Computed values

Formula	Case	Functional	Remark	Result
a-HfO2 dosed with 15.1 HF per nm², starting from the bare surface	recoil ejection of HfF3 from the surface, entire HfF3 fragment knocked perpendicularly away from the surface, initially held by 3 Hf–F bonds with its Hf atom 1.54 Å lower than the highest atom, lateral cell area 1.19 nm², 0 K	r2SCAN molecular dynamics	not checked against measurements; it probably comes clear as an ion, and the cost of making it neutral is counted; may be off, as the trajectory didn't conserve energy well; a learned potential made the glass; the threshold for a recoil of one of its atoms alone could be quite different	threshold recoil energy (at which the Hf leaves as HfF5) 14.3 eV
initially clean Cu(100) with 3.9 Cl atoms added per nm²	recoil ejection of Cu from the surface, outward kick perpendicular to the surface on the Cu atom (8 Cu-Cu plus 1 Cu-Cl surface bonds, 1.69 Å below the top atom), 1.01 nm² supercell at 0 K	r2SCAN molecular dynamics	this method missed its lab check on differences between elements' cohesive energies; it probably has to squeeze past another atom	threshold recoil energy 5.28 eV; ratio of the threshold recoil energy to the frozen-atom removal energy 1.20